Calculated properties

3C-silicon carbide, Fe_Si defect, defect conc. 1E20/cm3, q = +2, 2 unpaired e⁻, excl. free-carrier scattering by HSE06 (partly with r2SCAN force constants) + T-matrix and Boltzmann transport (remark: the same calculation in r2SCAN missed its lab check on dopants that give free carriers; leaves out scattering by the defect's spin or reorientation; may not be converged in the phonon mesh; from a small supercell, whose images affect the defect strongly) -> lattice thermal conductivity at 300 K (with only the defect's mass change) 337 W/(m K)
indium gallium zinc oxide (R3m, #160), Na_In defect, ordered cell, neutral defect density 1e20 cm⁻³ by HSE06 (partly with r2SCAN force constants) + T-matrix and Boltzmann transport (remark: the same calculation in r2SCAN missed its lab check; the real, disordered material conducts heat much less well) -> lattice thermal conductivity at 300 K (perpendicular to c) 18.5 W/(m K), lattice thermal conductivity at 300 K (along c) 13.6 W/(m K)
carbon (Fd-3m, #227), Ba_C defect, defects of charge -2 at 1 × 10²⁰ cm⁻³, no scattering by free electrons or holes by r2SCAN + T-matrix and Boltzmann transport (remark: this method missed its lab check on dopants that give free carriers) -> lattice thermal conductivity at 300 K (free paths limited by boundaries to 20 nm) 57.0 W/(m K), lattice thermal conductivity at 300 K (free paths limited by boundaries to 100 nm) 141 W/(m K), lattice thermal conductivity at 300 K (free paths limited by boundaries to 1000 nm) 244 W/(m K)
zinc-blende Ge0.5Si0.5 (F-43m, #216), Pt_i defect, ordered structure, neutral charge state by HSE06 (partly with r2SCAN force constants) + T-matrix and Boltzmann transport (remark: the same calculation in r2SCAN missed its lab check; may not be converged in the phonon mesh; rough, as it's largely extrapolated to long waves; from a small supercell, whose images affect the defect strongly; the real, disordered material conducts heat much less well; rough, as an atom is too loosely held to be harmonic) -> lattice thermal conductivity at 300 K (1e21 defects/cm³) 9.30 W/(m K)
wurtzite BeO (P63mc), C on Be's site, charge -2, C relaxed off the site, like an interstitial beside a vacancy, no free-carrier scattering, 1e20 defects/cm³, averaged over directions by PBEsol (partly with r2SCAN force constants) + T-matrix and Boltzmann transport (remark: the same calculation in r2SCAN missed its lab check on dopants that give free carriers; the defect's scattering is probably a little low) -> lattice thermal conductivity at 300 K (with only the defect's force-constant change) 128 W/(m K)
β-silicon nitride, Na_i defect, charge state +1, free-carrier scattering neglected, directionally averaged by PBEsol (partly with r2SCAN force constants) + T-matrix and Boltzmann transport (remark: the same calculation in r2SCAN missed its lab check on dopants that give free carriers; the defect's scattering is probably a little low; this method makes the pure crystal's conductivity far too high; rough, as an atom is too loosely held to be harmonic) -> lattice thermal conductivity at 300 K (1e17 defects/cm³) 163 W/(m K), lattice thermal conductivity at 300 K (1e18 defects/cm³) 162 W/(m K), lattice thermal conductivity at 300 K (1e19 defects/cm³) 156 W/(m K), lattice thermal conductivity at 300 K (1e20 defects/cm³) 122 W/(m K), lattice thermal conductivity at 300 K (1e21 defects/cm³) 55.8 W/(m K)
zinc-blende gallium phosphide (F-43m, #216), As_i defect, defects of charge -1 at 1 × 10²⁰ cm⁻³, no scattering by free electrons or holes by PBEsol (partly with r2SCAN force constants) + T-matrix and Boltzmann transport (remark: the same calculation in r2SCAN missed its lab check on dopants that give free carriers; the defect's scattering is probably a little low; from a small supercell, whose images affect the defect strongly) -> lattice thermal conductivity at 300 K (free paths limited by boundaries to 20 nm) 5.27 W/(m K), lattice thermal conductivity at 300 K (free paths limited by boundaries to 100 nm) 9.05 W/(m K), lattice thermal conductivity at 300 K (free paths limited by boundaries to 1000 nm) 12.8 W/(m K)